Compound, Symmetry, System, Functional, Remark, Result
α-Al2O3, "R-3c, No. 167", "carbon–nitrogen defect pair (C_O–N_O), charge 0, spin 1/2, about C1 symmetry, nucleus: Al with 5 O at 1.84 to 2.01 Å and 1 N at 1.92 Å, 2.81 Å from the atom with the most spin", PBEsol on HSE06 geometries, -, ∫(ρ↑ − ρ↓) dV over the atom's Voronoi cell 0.020 electrons
gaseous SnMe3(OH), -, name: hydroxotrimethyltin, r2SCAN-D4//ωB97X-D3(BJ), not checked against measurements; the ion is at best metastable, EA_adiab -0.22 eV; E(neutral) − E(anion) at the anion's equilibrium geometry 1.07 eV
interstitial oxygen in low-density amorphous InGaZnO4 (4.75 g/cm³), -, "at a site where it rests at charge 0 as a peroxide ion, with O bonded to Ga at 1.90 Å, In at 2.28 Å, and O bonded to Zn at 2.15 Å, In at 2.25 Å, In at 2.26 Å, Fermi level at the conduction band minimum, against ½O2", HSE06 (relaxed in HSE06), "a learned potential made the glass; not checked against measurements, and a related check on crystals missed; one site in one model; includes a lasting rearrangement of the glass", energy required to form the defect in charge state -2 -1.43 eV
Ga-Zn-O in the amorphous phase (Ga:Zn at. ratio 1:5), -, "Zn atom (neighbours O at 1.96, 1.99, 2.13 and 2.22 Å; H at 1.86 Å; nearest metal Zn at 2.77 Å; 1.86 Å from the defect) at an O vacancy holding one H (charge 0; as H on metal; the missing O was bonded to 4 Zn; nearest metals Zn at 1.9 Å, Zn at 1.9 Å, Zn at 1.9 Å, Zn at 2.7 Å and Zn at 2.9 Å)", LAK on r2SCAN geometries, a learned potential made the glass; it may ionize in a larger cell; this form is never the stable one in HSE06, s-projected atomic spin population (PAW sphere) 0.007 electrons; p component of the local spin magnetization in the PAW sphere 0.008 electrons; d-projected spin population within the atomic PAW sphere 0.004 electrons